Simulation summary

triclinic FeTeBr7 (P1) by r2SCAN+U+rVV10 → rigidity modulus 6.9 GPa, Young's modulus 17.3 GPa, Poisson's coefficient ν 0.26, D_calc 4.16 g/cm³, bulk modulus (K) 12.1 GPa, elastic anisotropy (universal index) 0.08
orthorhombic Zr2NbPt (Ama2) by DFT (r2SCAN) → rigidity modulus 65.5 GPa, Young's modulus 173 GPa, Poisson's coefficient ν 0.32, D_calc 10.2 g/cm³, bulk modulus (K) 163 GPa, elastic anisotropy (universal index) 0.57
HfTeS4 (C2/m) by r2SCAN+rVV10 → rigidity modulus 23.9 GPa, Young's modulus 58.4 GPa, Poisson's coefficient ν 0.22, D_calc 5.08 g/cm³, bulk modulus (K) 25.9 GPa, elastic anisotropy (universal index) 5.0
hexagonal Zr2ZnN (P63/mmc) by DFT (r2SCAN) → rigidity modulus 81.1 GPa, Young's modulus 203 GPa, Poisson's coefficient ν 0.25, D_calc 6.67 g/cm³, bulk modulus (K) 136 GPa, elastic anisotropy (universal index) 0.14
rhombohedral Sr3DyRhO6 (R-3c) by DFT (r2SCAN) → rigidity modulus 65.7 GPa, Young's modulus 167 GPa, Poisson's coefficient ν 0.27, D_calc 6.64 g/cm³, bulk modulus (K) 118 GPa, elastic anisotropy (universal index) 0.31
orthorhombic Ca7In3N2 (Cmmm) by DFT (r2SCAN) → rigidity modulus 33.8 GPa, Young's modulus 82.2 GPa, Poisson's coefficient ν 0.22, D_calc 3.68 g/cm³, bulk modulus (K) 47.8 GPa, elastic anisotropy (universal index) 0.59
monoclinic TaSbSe4 (C2/m) by r2SCAN+rVV10 → rigidity modulus 23.4 GPa, Young's modulus 56.9 GPa, Poisson's coefficient ν 0.22, D_calc 6.69 g/cm³, bulk modulus (K) 26.9 GPa, elastic anisotropy (universal index) 3.6
Lu2Ni12As7 (P-6) by DFT (r2SCAN) → rigidity modulus 51.3 GPa, Young's modulus 139 GPa, Poisson's coefficient ν 0.36, D_calc 9.35 g/cm³, bulk modulus (K) 163 GPa, elastic anisotropy (universal index) 0.05